DFT results

SevenNet-0+D3(BJ) (machine-learned potential) gives Ga2 S1 Se1 (P-6m2) an energy of formation of -0.64 eV/atom.
PBE gives Bi1 Hf2 K1 S6 (P4/mmm) an energy of formation of -1.01 eV/atom.
PBEsol gives Pb2HfTiO6 (R3m) an energy of formation of -2.53 eV/atom.
PBE gives Bi2ScFeO6 (R3) an energy of formation of -1.77 eV/atom.
PW91 gives Li1 O6 Sb1 Sr3 (R-3c) an energy of formation of -2.56 eV/atom.
PBEsol predicts that Cr1 Hg2 O4 (C2/c) (remark: doubtful: it includes the strain energy of another functional's geometry) has an energy of formation of -1.13 eV/atom.
PBEsol gives Ba1 Ca2 F6 (P-3m1) (17% unlike-species pairs, P3m1 ordering) an energy of formation of -3.89 eV/atom.
r2SCAN predicts that Mo1 Se1 Te1 (P-3m1) (remark: doubtful: it includes the strain energy of another functional's geometry) has an energy of formation of -0.49 eV/atom.